Simulation summary

According to the study of a defect (r2SCAN, against HSE06's band edges), potassium replacing lead in Pb₂TeO₅ in C2/c has a defect's formation energy in mid-gap, under the growth that favours it of 0.14 eV.